We ran PBEsol on HSE06 geometries on Al on Ge's site in α-quartz GeO2 (P3121) (charge +1, spin 1, about C2 symmetry, nucleus: Ge with 4 O at 1.73 to 1.76 Å, 4.02 Å from the atom with the most spin, mean of 2 alike) and found that its e²qQ/h of ⁷³Ge is -14.2 MHz and its Voronoi atomic spin population ρ is -0.001 electrons.